Q: What does HSEsol give for ordered Sr₀.₅Ca₀.₅Fe₂Ge₂ [Cmmm]?
A: The net magnetization is 1.12 μB per atom.